Calculated properties

We ran LAK with a full core hole on r²SCAN geometries on an O atom (neighbours Zn at 1.98 Å (which has 4 O), In at 2.13 Å (4 O), In at 2.14 Å (6 O), In at 2.23 Å (6 O)) in amorphous indium-zinc oxide (5:1 In:Zn) (quenched structure 4, no defects, broadening of 1 eV, energy axis shifted so the ZnO peak matches experiment) (remark: such values missed their lab check; a learned potential made the glass) and found that its onset of the O K-edge absorption (where the cross-section reaches 0.25 Mb) is 532.06 eV, its centroid of the O K-edge absorption (over 528 to 548 eV) is 537.96 eV, its peak energy of the O K-edge absorption (1st of 2 peaks) is 534.5 eV and its peak energy of the O K-edge absorption (2nd of 2 peaks) is 536.3 eV.

We ran r²SCAN with a full core hole on an O atom (neighbours Ga at 1.82 Å (which has 4 O), Ga at 1.91 Å (5 O), In at 2.12 Å (6 O)) in amorphous In-Ga oxide (In:Ga = 1:2) (defect-free, quenched sample 6, 1 eV broadening, energy scale calibrated to ZnO's measured peak) (remark: such values missed their lab check; a learned potential made the glass) and found that its onset of the O K-edge absorption (where the cross-section reaches 0.25 Mb) is 532.15 eV, its centroid of the O K-edge absorption (over 528 to 548 eV) is 539.10 eV, its peak energy of the O K-edge absorption (1st of 3 peaks) is 534.4 eV, its peak energy of the O K-edge absorption (2nd of 3 peaks) is 538.5 eV and its peak energy of the O K-edge absorption (3rd of 3 peaks) is 544.8 eV.